Simulation summary

NiAuCuIn (P4222) by optB88-vdW -> computed band gap 0.0 eV
rhombohedral Mn2Cl2BrI (R3m), under uniaxial strain of +1% in the [0001] direction by r2SCAN+rVV10 -> computed band gap 1.7 eV
monoclinic Pt4CuAl3 (P2/m) by DFT-HSE06 -> computed band gap 0.0 eV
monoclinic C8H8BrNSe2 (P2_1) by HISS -> computed band gap 2.3 eV
TiHf2VO8 (C222), +1% biaxial strain in the (100) plane by DFT-HSE06 (remark: doubtful) -> computed band gap 1.9 eV
monoclinic Sc6GeTe3Se2 (C2/m), constrained to the Y6GeTe3Se2 lattice by HISS -> computed band gap 0.0 eV
monoclinic C6H9BrN2S2 (C2/c) by HSE06+D3 -> computed band gap 3.4 eV
tetragonal Hf4Pt4TlInSb2 (I-4) by DFT-HSE06 -> computed band gap 1.1 eV
tetragonal Ba2TiSnO6 (P4/mmm), P4/mmm configuration, 33% heteroatomic pairs by DFT-HSE06 -> computed band gap 3.3 eV
NbZnNO (P4/nmm) by PBEsol+DMFT -> computed band gap 0.0 eV
monoclinic Pd7Cu2 (C2/m) by PBEsol+SOC -> computed band gap 0.0 eV
triclinic CaGe2O5, +2% (010) biaxial strain by DFT-r2SCAN -> computed band gap 3.0 eV
FeS (P-6m2), on the lattice of TiS by PBEsol+SOC -> computed band gap 0.0 eV; vs observed: FeS (P-62c): band gap = 0.1 eV (p-type)
XeF2 (I4/mmm), at 2 GPa by B1WC -> computed band gap 4.2 eV
orthorhombic Fe3PtPdNi7 (Fmmm) by DFT-r2SCAN -> computed band gap 0.0 eV
rhombohedral Ti3Nb4N7 (R-3m), under 6 GPa pressure by optB88-vdW -> computed band gap 0.0 eV